{"formula": "Pd2B", "sg": "Pnnm", "case": "Ge substituting for Pd, 1 in 16", "xc": "hybrid DFT (HSE06)", "substitution energy [eV]": 2.45}
{"formula": "Y3Ag2Al", "sg": "P4/mmm", "xc": "DFT (r2SCAN)", "formation energy [eV/atom]": -0.40}